formula, space group, system, theory, remark, specific surface energy [J m⁻²]
PtNiAl₃, #156, "(112̄0) slab, 6.2 Å film", PBEsol, -, 1.70
rock-salt ZrN, Fm-3m, "(110) surface, 19.3 Å film", r2SCAN, -, 2.80
MoRu, #187, "(112̄0) slab, 6.8 Å film", optB88-vdW, doubtful: it includes the strain energy of another functional's geometry, 2.82
gray antimony (Sb), -, "(112̄0) slab, 19.5 Å film", PET-MAD-S 1.6 (machine-learned potential), -, 0.59
TiGa3, Pm-3m, "(111) surface, 4.5 Å film", PBEsol, -, 1.06
ordered Ga₀.₂Al₀.₈P, #160, "(112̄0) slab, 5.8 Å film", SCAN, doubtful: it includes the strain energy of another functional's geometry, 1.10
B2 caesium bromide, -, "(110) slab, 9.0 Å film", SevenNet-0 (machine-learned potential), -, 0.10
Ca2NCl, R-3m, "(11-20) surface, 9.0 Å film", PET-MAD-S 1.6 (machine-learned potential), -, 1.07
CuTaS₃, #62, "(001) slab, 5.8 Å film", SevenNet-0 (machine-learned potential), -, 0.15
YInN₂, #123, "(110) slab, 7.2 Å film", vdW-DF-cx, doubtful: it includes the strain energy of another functional's geometry, 1.20
L12 FeNi₃, #221, "(111) slab, 4.0 Å film", SevenNet-0 (machine-learned potential), -, 1.84
SnGeSb2Te5, Cm, "(010) surface, 6.1 Å film", PBE, doubtful: it includes the strain energy of another functional's geometry, 0.10
InGaPSb, P3m1, "(11-20) surface, 4.3 Å film", SevenNet-0 (machine-learned potential), -, 0.24
monoclinic calcium dicarbide-II, -, "(010) slab, 8.2 Å film", PBE, doubtful: it includes the strain energy of another functional's geometry, 0.84
ordered ZnS₀.₅Se₀.₅, #160, "(112̄0) slab, 3.9 Å film", PBEsol, -, 0.36
RuIr, P4/mmm, "(110) surface, 3.8 Å film", MACE-MPA-0 (machine-learned potential), -, 2.76